{"compound": "Bi2S3", "space_group": "Pnma, no. 62", "system": "uniaxial [010] strain of +1%", "method": "LDA", "hole eff. mass (directional harmonic avg.) [m_e]": 1.490}
{"compound": "ScGe2NbO8", "space_group": "I-4", "system": "+1% uniaxial strain along [001]", "method": "MACE-MPA-0 (machine-learned potential)", "total energy per atom referenced to zero strain [meV/atom]": 0.574, "σ (uniaxial, tension positive) [GPa]": 1.772}
{"compound": "α-Zr", "space_group": "P63/mmc, no. 194", "method": "LDA", "electronic DOS in a window of about ±0.2 eV centered on the Fermi energy [states/eV per atom]": 1.024, "Fermi-surface average of vF [10⁵ m/s]": 3.504}
{"compound": "In2GaAl3Sb6", "space_group": "Cm, no. 8", "method": "GGA-PBE", "mass density [g/cm^3]": 4.785, "mean nearest-neighbor separation [Å]": 2.721, "a [Å]": 16.69, "cell parameter along the b axis [Å]": 4.487, "unit-cell parameter c [Å]": 10.70, "interaxial angle β in the conventional cell [degrees]": 105.8}
{"compound": "BiCoS3", "space_group": "P4mm, no. 99", "system": "uniaxial [001] strain of -2%", "method": "LDA", "electronic DOS in a window of about ±0.2 eV centered on the Fermi energy [states/eV per atom]": 0.808, "σ (uniaxial, tension positive) [GPa]": -0.661}
{"compound": "GeSnO4", "space_group": "Pmmm, no. 47", "method": "HSE06", "theoretical direct gap Eg,dir [eV]": 2.546}
{"compound": "KSrI3", "space_group": "P4/mbm, no. 127", "method": "HSE06@PBE", "theoretical direct gap Eg,dir [eV]": 4.324}
{"compound": "SnAl2", "space_group": "Immm, no. 71", "system": "under an applied pressure of 1 GPa", "method": "GGA-PBE", "cell volume per atom [Å³ per atom]": 20.4}
{"compound": "BaHgF4", "space_group": "R-3m, no. 166", "method": "GW (G0W0@PBE)", "theoretical direct gap Eg,dir [eV]": 4.645}
{"compound": "Cd2Zn3S3Se2", "space_group": "R3m, no. 160", "system": "uniaxial [0001] strain of -3%", "method": "GGA-PBEsol", "total energy per atom referenced to zero strain [meV/atom]": 5.969, "σ (uniaxial, tension positive) [GPa]": -2.671}
{"compound": "Ge", "experimental value": "bulk modulus 76.8 GPa", "method": "WC", "incompressibility [GPa]": 68}
{"compound": "MgZnPI", "space_group": "P3m1, no. 156", "system": "(0001)-plane biaxial strain: +1.6%, cell clamped out of plane", "method": "GGA-PBEsol", "total energy per atom referenced to zero strain [meV/atom]": 4.147, "mean in-plane normal stress in the tension-positive convention [GPa]": 1.530}